DFT results

Rb<sub>2</sub>NpO<sub>4</sub> in #139 by GGA-PBE => net magnetization 0.00 Bohr magnetons per atom
YCu2 in P6/mmm by r²SCAN => net magnetization 0.00 Bohr magnetons per atom
Sc<sub>2</sub>OsRh in #225 by r²SCAN => net magnetization 0.00 Bohr magnetons per atom
BaCr3S3 in P63/m by r²SCAN => net magnetization 0.57 Bohr magnetons per atom